Computed values

Al2NiCo (Cmmm, no. 65) by PBE -> electronic DOS in a window of about ±0.2 eV centered on the Fermi energy 0.663 states/eV per atom
Bi3SbTe6, sheet, -1.2% uniaxial strain along a shortest lattice vector by revPBE+D3(BJ) -> VBM depth below vacuum 5.03 eV
SnSi5 (C2/m, no. 12) by HSE06@PBE -> computed lowest direct bandgap 1.091 eV
Al4P2AsSb (Pmm2, no. 25), (010)-plane biaxial strain: -3%, cell clamped out of plane by PET-OMat-S (machine-learned potential) (remark: without LO-TO splitting) -> maximum zone-center phonon frequency (no LO-TO splitting) 428 cm⁻¹